With ωB97M-V//r²SCAN+rVV10, we obtain for SiH4 on fluorinated rutile SnO2(110) (4.7 terminal F and 4.7 bridging F per nm²) (coverage 0.78 per nm², intact) (remark: not checked against measurements; depends on the slab's thickness; at best metastable, as a reacted form is lower in r2SCAN+rVV10) a ΔE_ads (negative means binding) of -0.23 eV. With rev-vdW-DF2, we obtain for the Al(CH3)2Cl adsorbate on the Al/Ir-terminated IrAl(110) facet (remark: this method missed its lab check) a binding energy to the surface (negative if bound) of -1.93 eV and a ΔE_form (ref. Al(s), CH4(g), HCl(g), H2(g)) of -1.78 eV. Calculations on GeH4 on amorphous InGaZnO4 with 6.9 OH/nm² (coverage 0.86 per nm², intact) with r²SCAN+rVV10 (remark: not checked against measurements; one small patch, and a learned potential made the glass; the surface is metastable, as it has a lower form) yield a ΔE_ads (negative means binding) of -0.37 eV. With rev-vdW-DF2, we obtain for CH3OH/Ir(111) (remark: this method missed its lab check) a binding energy to the surface (negative if bound) of -0.71 eV and a reaction energy to form it from the gases CH4, H2O and H2 of 0.47 eV. With HSE06-D3//r²SCAN+rVV10, we obtain for EtI adsorbed on amorphous SiO2 with 2.1 OSiMe3 and 2.1 OH per nm² (coverage 0.69 per nm², intact) (remark: not checked against measurements; distant slab atoms move, so it may depend on the cell's size; one small patch, and a learned potential made the glass; the surface is metastable, as it has a lower form) a ΔE_ads (negative means binding) of -0.57 eV. With r²SCAN+rVV10, we obtain for SiH2(NHtBu)2 adsorbed on Ru(0001), with a quarter layer of O in hcp hollows (2×2) (coverage 0.57 per nm², intact) (remark: not checked against measurements; at best metastable, as a reacted form is lower in r2SCAN+rVV10) a ΔE_ads (negative means binding) of -1.92 eV. With optB88-vdW//rev-vdW-DF2, we obtain for Co(Me-amd)2 adsorbed on Co/Si-terminated CoSi(100) (Me-amd: N,N'-dimethylacetamidinate) (remark: the same calculation in rev-vdW-DF2 missed its lab check) a binding energy to the surface (negative if bound) of -4.90 eV and a ΔE_form (ref. Co(s), CH4(g), NH3(g), H2(g)) of 5.47 eV. Calculations on Ti(CH3CH(CH3)O)4 adsorbed on Al-terminated γ-TiAl(110) with rev-vdW-DF2 (remark: this method missed its lab check) yield a binding energy to the surface (negative if bound) of -3.28 eV and a ΔE_form (ref. Ti(s), CH4(g), H2O(g), H2(g)) of 0.96 eV. Calculations on octafluorocyclobutane adsorbed on amorphous Si3N4 with 4.3 NH2 and 4.3 NH per nm² (coverage 0.86 per nm², intact) with rev-vdW-DF2//r²SCAN+rVV10 (remark: not checked against measurements; one small patch, and a learned potential made the glass; the surface is metastable, as it has a lower form) yield a ΔE_ads (negative means binding) of -0.38 eV. With rev-vdW-DF2//r²SCAN+rVV10, we obtain for BF3/fluorinated α-Al2O3(0001) (15.3 bridging F nm⁻²) (coverage 0.73 per nm², intact) (remark: not checked against measurements) a ΔE_ads (negative means binding) of -0.17 eV. Calculations on Ni(acac)2 adsorbed on Al/Ni-terminated NiAl(110) precovered with 7.3 CH3 per nm² (1.64 nm² cell, acac: acetylacetonate) with optB88-vdW//rev-vdW-DF2 (remark: the same calculation in rev-vdW-DF2 missed its lab check on clean surfaces) yield a binding energy to the surface (negative if bound) of -1.13 eV. Calculations on SiCl2/Rh(111) with RPBE//rev-vdW-DF2 (remark: the same calculation in rev-vdW-DF2 missed its lab check) yield a binding energy to the surface (negative if bound) of -2.53 eV and a reaction energy to form it from the gases HCl, SiH4 and H2 of -2.61 eV. Calculations on OH on pristine rutile-type TiO2(110) (coverage 0.87 per nm², intact) with r²SCAN+rVV10 (remark: not checked against measurements; a self-trapped state could be lower; the gap nearly closes, so it's sensitive to the cell and method; depends on the slab's thickness; a bond of the surface opens) yield a ΔE_ads (negative means binding) of -1.35 eV. With rev-vdW-DF2//r²SCAN+rVV10, we obtain for adsorbed CO on the hydroxylated (001) surface of monoclinic HfO2, with 7.6 bridging OH groups per nm² (coverage 0.95 per nm², intact) (remark: not checked against measurements) a ΔE_ads (negative means binding) of -0.37 eV. With rev-vdW-DF2, we obtain for Ru(EtCp)2 adsorbed on bare W(110) (coverage 0.88 per nm², intact) (remark: the same calculation in r2SCAN+rVV10 missed its lab check; partly dissociated, with a bond stretched by over 18%) a ΔE_ads (negative means binding) of -3.25 eV. Calculations on adsorbed NH3 on unpassivated Si(100) with a p(2×2) buckled-dimer reconstruction (coverage 0.85 per nm², intact) with RPA@PBEsol//r²SCAN+rVV10 (remark: the same calculation in CCSD(T)-corrected RPA+rSE missed its lab check) yield a ΔE_ads (negative means binding) of -1.45 eV.